{"compound": "LN-type zinc metastannate", "method": "an optimally tuned hybrid (PBE-based)", "tuned share of exact exchange at short range [%]": 24.5, "spread of the Wannier function that it's tuned on [Å²]": 0.97}
{"compound": "monoclinic ordered AgGaTe0.5Se1.5", "space_group": "#5", "method": "an optimally tuned hybrid (PBE-based)", "tuned share of exact exchange at short range [%]": 31.1, "spread of the Wannier function that it's tuned on [Å²]": 3.06}
{"compound": "tetragonal Ga2TeS2", "space_group": "#109", "method": "an optimally tuned hybrid (PBE-based)", "tuned share of exact exchange at short range [%]": 34.8, "spread of the Wannier function that it's tuned on [Å²]": 2.97}
{"compound": "Ga2SeS", "space_group": "P-3m1", "method": "an optimally tuned hybrid (PBE-based)", "tuned share of exact exchange at short range [%]": 26.9, "spread of the Wannier function that it's tuned on [Å²]": 2.19}
{"compound": "monoclinic ordered AgInSe1.5S0.5", "space_group": "#5", "method": "an optimally tuned hybrid (PBE-based)", "tuned share of exact exchange at short range [%]": 30.0, "spread of the Wannier function that it's tuned on [Å²]": 2.53}
{"compound": "cubic ordered GaAs0.25P0.75", "space_group": "#215", "method": "an optimally tuned hybrid (PBE-based)", "tuned share of exact exchange at short range [%]": 22.5, "spread of the Wannier function that it's tuned on [Å²]": 3.44}
{"compound": "rhombohedral ordered LiTa0.5Nb0.5O3", "space_group": "#146", "method": "an optimally tuned hybrid (PBE-based)", "tuned share of exact exchange at short range [%]": 24.9, "spread of the Wannier function that it's tuned on [Å²]": 1.08}
{"compound": "Sc2Ge2O7", "space_group": "Fd-3m", "method": "an optimally tuned hybrid (PBE-based)", "tuned share of exact exchange at short range [%]": 26.6, "spread of the Wannier function that it's tuned on [Å²]": 1.00}
{"compound": "cubic magnesium orthogermanate", "space_group": "#227", "method": "an optimally tuned hybrid (PBE-based)", "tuned share of exact exchange at short range [%]": 31.7, "spread of the Wannier function that it's tuned on [Å²]": 0.86}
{"compound": "Rb2SnAs2", "space_group": "Ibam", "method": "an optimally tuned hybrid (PBE-based)", "tuned share of exact exchange at short range [%]": 24.5, "spread of the Wannier function that it's tuned on [Å²]": 3.55}
{"compound": "MgZnSn2As4", "space_group": "I-4", "method": "an optimally tuned hybrid (PBE-based)", "tuned share of exact exchange at short range [%]": 25.5, "spread of the Wannier function that it's tuned on [Å²]": 3.46}
{"compound": "orthorhombic BaSiN2", "space_group": "#64", "method": "an optimally tuned hybrid (PBE-based)", "tuned share of exact exchange at short range [%]": 22.6, "spread of the Wannier function that it's tuned on [Å²]": 2.36}
{"compound": "tetragonal Cd4BeTe5", "space_group": "#82", "method": "an optimally tuned hybrid (PBE-based)", "tuned share of exact exchange at short range [%]": 32.0, "spread of the Wannier function that it's tuned on [Å²]": 3.62}
{"compound": "tetragonal Cu2AlBS4", "space_group": "#82", "method": "an optimally tuned hybrid (PBE-based)", "tuned share of exact exchange at short range [%]": 24.1, "spread of the Wannier function that it's tuned on [Å²]": 3.80}
{"compound": "AgCd2InS4", "space_group": "Cm", "method": "an optimally tuned hybrid (PBE-based)", "tuned share of exact exchange at short range [%]": 27.7, "spread of the Wannier function that it's tuned on [Å²]": 2.19}
{"compound": "ZnBeGe2N4", "space_group": "Pc", "method": "an optimally tuned hybrid (PBE-based)", "tuned share of exact exchange at short range [%]": 23.0, "spread of the Wannier function that it's tuned on [Å²]": 1.38}